Calculated properties

Mo substituting for Si at the coincidence interface of tetragonal MoSi₂(110) with Ti-terminated TiN(111), energetically preferred site, antisite coverage of one per 0.71 nm², surface unit cells matched 4:9, relative rotation 0.1°, 0.9% and 0.6% strain on TiN | r2SCAN meta-GGA (remark: an idealized interface, with no sites tried inside the TiN) | distance from the Mo antisite atom to the nearest other Mo atom 2.60 Å | distance from the Mo antisite atom to the nearest Si atom 2.61 Å | distance from the Mo antisite atom to the nearest Ti atom 2.66 Å | distance from the Mo antisite atom to the nearest N atom 3.38 Å | net Bader charge of the antisite Mo -0.14 e | Hirshfeld atomic magnetic moment of the Mo antisite atom 0.00 μB